Calculated properties

Calculations on the (130) surface of Hf2ZrGaC (Cmcm) with r2SCAN yield an E<sub>surf</sub> of 2.0 J/m2.